We ran r²SCAN on wurtzite zinc monoselenide (space group P6_3mc, hexagonal) and found that its melting point is 1615 K. As measured, ZnSe (P63mc) has a melting point of 1526 °C (wurtzite, congruent).

We ran r²SCAN on lithium fluoride (under an applied pressure of 7.5 GPa) and found that its melting point is 1772 K. Measurements on LiF (rocksalt, Fm-3m) at ambient pressure find a melting point of 842 °C.

We ran r²SCAN on C15 SrPd2 and found that its melting point is 1516 K, its Poisson's ratio (Hill average) is 0.329, its longitudinal speed of sound in a polycrystal is 4.106 km/s, its transverse speed of sound in a polycrystal is 2.071 km/s and its elastic Debye temperature is 253.4 K.

We ran r²SCAN on wurtzite cadmium(II) telluride and found that its melting point is 1297 K. Measurements on CdTe (ZnS type, F-43m) find a melting point of 1091 °C.